We ran rev-vdW-DF2 on SiH3N(CH3)2 adsorbed on the Br-precovered (6.4 nm⁻²), Si-terminated (112) surface of tetragonal WSi2 (A = 1.24 nm²) (remark: the surface itself rearranges; the layer has a lower arrangement that the search missed) and found that its C-N bond length within the adsorbate is 1.45 Å, its N-Si bond length within the adsorbate is 1.73 Å and its longest Si-H bond length within the adsorbate is 1.51 Å.